{"formula": "β-ZrF₄ (100) surface", "case": "ligand transfer F* + Al(CH3)3 → CH3* + AlF(CH3)2, which hands CH3 to a top Zr atom (originally bonded to 6 F; already with 2 CH3 in place of as many F), in-plane supercell area: 1.54 nm2", "xc": "r2SCAN+rVV10", "remark": "the saddle covers only part of the step; the saddle may be that of another motion", "carbon-zirconium distance in the transition-state geometry, for the bond that forms [Å]": 2.29, "aluminum-fluorine distance in the transition-state geometry, for the bond that forms [Å]": 3.16, "interatomic Al-C distance in the activated complex (bond cleaved by the reaction) [Å]": 3.61, "r‡(F-Zr), shorter of two cleaved bonds [Å]": 2.04, "F-Zr distance at the transition state, a bond that the reaction breaks, longer of two [Å]": 2.13, "minimum possible magnitude of the TS imaginary frequency [cm-1]": 78}